Compound & System & Functional & Remark & E_vac − E_CBM [eV] \\
\hline
AlS & sheet & LDA & - & 3.6 \\
gallium(III) chloride (GaCl3) & free-standing 2D crystal & PBEsol & - & 3.9 \\
tungsten disulphide (WS2) & free-standing 2D crystal, isotropic in-plane strain of +1.5% & HSE06 & - & 3.8 \\
antimony(III) iodide (SbI3) & free-standing 2D crystal, isotropic in-plane strain of +0.8% & PBEsol & - & 4.0 \\
BiSbCl6 & sheet & LDA & - & 4.6 \\
GeSb2STe3 & free-standing 2D crystal & r2SCAN & doubtful & 4.1 \\
boron antimonide (BSb) & free-standing 2D crystal, isotropic in-plane strain of +3.6% & PBE+D3(BJ) & - & 4.3 \\
HfSSe & free-standing 2D crystal, uniaxially strained by +1.6% along a shortest lattice vector, transverse dimensions unchanged & HSE06 & - & 4.8 \\
ordered W0.5Mo0.5O3 & free-standing 2D crystal & HSE06 & doubtful & 7.3 \\
BiSbTe3 & sheet & PBE+D3 & - & 3.7 \\
ordered MgI1.25Br0.75 & free-standing 2D crystal, isotropic in-plane strain of +1.5% & HSE06@PBE & - & 2.5 \\
ordered Hf0.75Zr0.25Se2 & free-standing 2D crystal, isotropic in-plane strain of +0.75% & PBE0@PBE & - & 4.3 \\
ordered WSe1.75S0.25 & free-standing 2D crystal & PBE0@PBE & doubtful & 2.8 \\
Y2Te2S & sheet, on the lattice of Bi2Te2S & PBE+rVV10L & - & 4.9 \\
InSe & sheet, +0.8% uniaxial strain in its plane, at right angles to a shortest lattice vector & PBE & - & 4.6 \\
MoW3Se6Te2 & free-standing 2D crystal, uniaxial ΔL/L_0 = -1% along the in-plane direction orthogonal to a shortest lattice vector & PBE & doubtful & 3.4 \\
GeSb2SeTe3 & sheet & RPBE & doubtful & 3.8 \\
Sc2Sn2S5 & sheet & HSE06 & - & 5.3 \\
Al2InGaTeSe3 & sheet & PBE & doubtful & 3.9 \\
In2SeS & sheet & r2SCAN & doubtful & 4.3 \\
ordered Sn0.5Ge0.5O & free-standing 2D crystal, uniaxial ε = +2.4% along the shortest lattice translation & PBEsol & - & 2.6 \\
Sb2STe2 & free-standing 2D crystal, isotropic in-plane strain of +2.4% & PBE & - & 4.6 \\
Sb3GaSe4Te2 & free-standing 2D crystal, isotropic in-plane strain of -0.5% & HSE06@PBE & doubtful & 4.5 \\
GeBi2Se2Te2 & free-standing 2D crystal & HSE06@PBE & doubtful & 5.4 \\